Calculated properties

| crystal | case | theory | remark | result |
|---|---|---|---|---|
| interstitial hydrogen close to the interface of a-HfO2 on 1L MoS2 | 0.5 Å into the amorphous HfO2 from interface 2, bonded to 1 O at charge +1, bonded to 1 S at charge -1 | HSE06+D3(BJ) | one site in one model | M_tot (spin) for charge state -1 0.00 μB; d(H–S), shortest bond of the H atom, q = -1 1.390 Å; IAO-based partial atomic charge on H at total charge -1 0.03 e |
| interstitial O near the interface of Al2O3 on Ge(001) | 0.5 Å into the Ge from interface 2, the lower (001) face of Ge against Al2O3, bonded to 3 Ge at charge 0, bonded to 1 Al + 2 Ge at charge -2 | hybrid DFT (HSE06) | one site in one model; the defect moves or rebonds away from this site | M_tot (spin) for charge state -1 1 μB; d(O–Ge), shortest bond of the O atom, q = -1 1.733 Å; IAO-based partial atomic charge on O at total charge -1 -0.79 e; Hirshfeld spin population of the most spin-polarized atom, Ge, charge state -1 0.22 μB |
| one B atom on free-standing 1H-MoS2 monolayer containing one O_S substitution in the upper S sublayer | where it lands from below | RPBE-D3(0) on r2SCAN+rVV10 geometries | bonds of the sheet break open | total spin moment Ms 1 μB |
| Zn on In's site beside a vacancy of Se in free-standing monolayer InSe | - | hybrid DFT (HSE06) | such sites, shapes and spins missed their lab check | overall spin moment when the charge is -1 0.0 μB; distance from Zn to the nearest Se atom, charge state q = -1 2.45 Å; Zn Bader charge, charge state -1 0.50 e |
| N_O near the Al2O3/Al0.25Ga0.75N(0001) interface | 1.0 Å into the amorphous Al2O3 from interface 1, the Ga face, (0001), of Al0.25Ga0.75N against Al2O3, at a site bonded to 2 Al + 1 Ga | hybrid DFT (HSE06) | one site in one model | M_tot (spin) for charge state 0 1 μB; d(N–Al), shortest bond of the N atom, q = 0 1.909 Å; IAO-based partial atomic charge on N at total charge 0 -0.67 e; Hirshfeld spin population of the most spin-polarized atom, N, charge state 0 0.78 μB |
| isolated Ge atom dissolved interstitially in an amorphous Si-rich SiN:H dielectric (H atomic fraction 13%) | charge +1, mean over cells' lowest sites | DFT (r2SCAN) | the glass is a bond-switching model; an electronic state is unsure | total magnetization 1 μB |
| an O vacancy near the interface of SiO2 on the polar faces of Al0.25Ga0.75N | 5.8 Å into the amorphous SiO2 from interface 2, the N face, (000-1), of Al0.25Ga0.75N against SiO2, at a site bonded to 2 Si | hybrid DFT (HSE06) | one site in one model | M_tot (spin) for charge state 0 0.00 μB; d_min(Si–Si) across the vacancy, q = 0 2.45 Å |
| near-interface O vacancy in Al2O3/Si(001) | 5.3 Å into the amorphous Al2O3 from interface 2, the lower (001) face of Si against Al2O3, at a site bonded to 3 Al | hybrid DFT (HSE06) | one site in one model | M_tot (spin) for charge state +1 1 μB; d_min(Al–Al) across the vacancy, q = +1 3.35 Å; Hirshfeld spin population of the most spin-polarized atom, Al, charge state +1 0.58 μB |
| O vacancy with added N near the interface of SiO2 on the polar faces of GaN | 0.7 Å into the amorphous SiO2 from interface 1, the Ga face, (0001), of GaN against SiO2 | hybrid DFT (HSE06) | one site in one model | M_tot (spin) for charge state 0 1 μB; d(N–Si), shortest bond of the N atom, q = 0 1.770 Å; IAO-based partial atomic charge on N at total charge 0 -0.66 e; Hirshfeld spin population of the most spin-polarized atom, N, charge state 0 0.72 μB |
| O-vacancy defect near the SiO2/Si0.25Ge0.75(001) interface, Si0.25Ge0.75 strain-free | 1.5 Å into the amorphous SiO2 from interface 1, at a site bonded to 2 Si | hybrid DFT (HSE06) | one site in one model | M_tot (spin) for charge state +1 1 μB; d_min(Si–Si) across the vacancy, q = +1 3.91 Å; Hirshfeld spin population of the most spin-polarized atom, Si, charge state +1 0.55 μB |
| O-deficient site (V_O) with added S close to the a-SiO2/a-InGaZnO4 interface | 1.6 Å into the amorphous SiO2 from interface 1 | hybrid DFT (HSE06) | one site in one model | M_tot (spin) for charge state 0 0.00 μB; d(S–Si), shortest bond of the S atom, q = 0 2.124 Å; IAO-based partial atomic charge on S at total charge 0 -0.48 e |
| O_i point defect near the interface of a-ZrO2 on a-Al2O3 | 5.1 Å into the amorphous Al2O3 from interface 2, bonded to 2 O at charge +2, bonded to 3 Al at charge -2 | hybrid DFT (HSE06) | one site in one model; the defect moves or rebonds away from this site | M_tot (spin) for charge state -1 1 μB; d(O–Al), shortest bond of the O atom, q = -1 1.799 Å; IAO-based partial atomic charge on O at total charge -1 -0.89 e; Hirshfeld spin population of the most spin-polarized atom, O, charge state -1 0.72 μB |
| an N vacancy with added 2 H near the interface of Al2O3 on GaN(0001) | 0.9 Å into the GaN from interface 2, the N face, (000-1), of GaN against Al2O3 | hybrid DFT (HSE06) | one site in one model | M_tot (spin) for charge state +3 0.00 μB |
| nitrogen dangling bond with two Ga neighbours and one Al neighbour plus an added F atom, near the interface of Si3N4 grown on the polar faces of Al0.25Ga0.75N | 1.1 Å into the Al0.25Ga0.75N from interface 2, the N face, (000-1), of Al0.25Ga0.75N against Si3N4 | hybrid DFT (HSE06) | one site in one model | M_tot (spin) for charge state +3 1 μB; d(F–N), shortest bond of the F atom, q = +3 1.441 Å; IAO-based partial atomic charge on F at total charge +3 -0.23 e; Hirshfeld spin population of the most spin-polarized atom, N, charge state +3 0.63 μB |
| one B atom on free-standing monolayer h-BN with a four-atom hole (one B and its three neighbours) | at the transition state for passing through | r2SCAN+rVV10 | bonds of the sheet break open; changing places with one of the sheet's atoms may be far easier | total spin moment Ms 1 μB |
| Ge dangling bond (backed by two Si and one Ge) with B in place of the Ge near the interface of SiO2 on relaxed Si0.5Ge0.5(001) | 0.9 Å into the Si0.5Ge0.5 from interface 1 | hybrid DFT (HSE06) | one site in one model | M_tot (spin) for charge state 0 0.00 μB; d(B–Si), shortest bond of the B atom, q = 0 2.052 Å; IAO-based partial atomic charge on B at total charge 0 -0.43 e |